Computed values

BiErZr (P4/nmm) by PBEsol → spin polarisation near the Fermi level -77.42 %, maximum local spin moment 2.432 μB
Mn5Fe2Co3 (P4/mmm) by LDA → spin polarisation near the Fermi level 76.57 %, maximum local spin moment 2.841 μB
Cl$_{6}$Cs$_{2}$NaTi (Fm$\bar{3}$m), at p = 6 GPa by optB88-vdW → spin polarisation near the Fermi level 100 %, maximum local spin moment 0.879 μB
FePt6Ni (P4/mmm), +1% biaxial strain in the (001) plane by SCAN+rVV10 (remark: doubtful) → spin polarisation near the Fermi level -14.62 %
Ni2Cu4Al (R3m), -2.4% biaxial strain in the (0001) plane by LDA (remark: doubtful) → spin polarisation near the Fermi level -10.93 %
AgNi$_{3}$ (Pm$\bar{3}$m) by SCAN → spin polarisation near the Fermi level -72.11 %, maximum local spin moment 0.727 μB
CeFS (P4/nmm), +1.5% biaxial (001) strain at constant perpendicular cell length by r2SCAN → spin polarisation near the Fermi level 98.89 %, maximum local spin moment 0.957 μB
Fe$_{8}$MnPdPt$_{2}$ (Amm2) by PBEsol (remark: not the ground state) → spin polarisation near the Fermi level -25.40 %, maximum local spin moment 3.114 μB
Al$_{2}$Co$_{3}$Fe (P4/mmm) by PBEsol (remark: doubtful) → spin polarisation near the Fermi level 20.93 %
CrF$_{6}$Na (Fm$\bar{3}$m), fixed NaMoF$_{6}$ cell by r2SCAN → spin polarisation near the Fermi level 100 %, maximum local spin moment 1.142 μB
Co$_{3}$NiPd$_{2}$Pt$_{2}$ (I$\bar{4}$m2), +1.5% biaxial (100) strain at constant perpendicular cell length by r2SCAN → spin polarisation near the Fermi level -68.92 %, maximum local spin moment 2.267 μB, ⟨σ$_{∥}$⟩ (tension positive) 5.524 GPa
Br$_{3}$ClV (Pmn2$_{1}$), at p = 1 GPa by r2SCAN+D3(BJ) → spin polarisation near the Fermi level 100 %
Fe$_{3}$Ni$_{7}$ (C2/m), +1.5% equibiaxial strain in (001) by PBEsol → spin polarisation near the Fermi level -62.39 %, maximum local spin moment 2.854 μB, strain energy per atom 5.689 meV/atom, ⟨σ$_{∥}$⟩ (tension positive) 5.454 GPa
Au$_{3}$MnNaTe$_{4}$ (P$\bar{4}$3m) by r2SCAN → spin polarisation near the Fermi level 15.24 %, maximum local spin moment 4.019 μB
B$_{2}$Cu$_{3}$Dy (P6/mmm) by PBEsol → spin polarisation near the Fermi level -59.78 %, maximum local spin moment 4.796 μB
Mn3Pd3Pt2Ni2 (P4mm) by PBEsol → spin polarisation near the Fermi level -3.00 %, maximum local spin moment 3.769 μB